According to r2SCAN molecular dynamics, the recoil ejection of F from the surface of F-substituted Si(100)-(2×1):OH,H (3.4 F/nm² replacing OH, originally one OH and one H per dimer with every OH on the same side of the row) (kick along the outward normal to the F atom, which has 1 F-Si bond to the surface and is outermost, 1.18 nm² cell at 0 K) (remark: not checked against measurements) has an estimated outward kinetic energy Ek retained by the fluorine atom after ejection by a recoil of 6.816 eV of 0.16 eV and an estimated outward kinetic energy Ek retained by the fluorine atom after ejection by a recoil of 8.421 eV of 2.06 eV. According to ωB97M(2)//PBE0-D3(BJ), the gas-phase reaction Zr(NMe2)3(O2CH) → ZrH(NMe2)3 + CO2 (remark: not checked against measurements; the saddle lies below the separated products) has a Δ‡H at 298 K (one step) of 181.1 kJ mol⁻¹.